First-principles data

monoclinic HfO2 (P21/c), Ca–vacancy complex (Ca(Hf)–V(O)), 3-fold Hf-coordinated O site, mean distance 2.08 Å, total magnetic moment 0 μB for q = +2 and 1 μB for q = +1, metastable configuration for q = +1 by r²SCAN (remark: one charge is never the lowest (negative U); the carrier changes its orbital on the way; one vibration describes it poorly; from an extrapolated curve; such barriers missed their lab check, and real ones can be far lower) → classical capture barrier from the configuration-coordinate curves (electron capture at charge +2) 0.01 eV, Marcus capture barrier (electron capture at charge +2) 0.03 eV